Calculated properties

Calculations on EuAuAs (space group P6$_3$/mmc, hexagonal) with r²SCAN yield an absorption of a small sphere in water (400 to 700 nm) of 11 μm²/μm³ and an absorption of a small sphere in water (700 to 1350 nm) of 4.6 μm²/μm³.
With r²SCAN, we obtain for NbVWMo (space group F-43m) an absorption of a small sphere in water (400 to 700 nm) of 11 μm²/μm³ and an absorption of a small sphere in water (700 to 1350 nm) of 4.4 μm²/μm³.
Calculations on NbCuP$_2$ (space group Pnma, orthorhombic) with r²SCAN yield an absorption of a small sphere in water (400 to 700 nm) of 12 μm²/μm³ and an absorption of a small sphere in water (700 to 1350 nm) of 4.7 μm²/μm³.
Calculations on TiTa$_6$Mo$_2$ (space group C2/m, monoclinic) with r²SCAN yield an absorption of a small sphere in water (400 to 700 nm) of 13 μm²/μm³ and an absorption of a small sphere in water (700 to 1350 nm) of 4.6 μm²/μm³.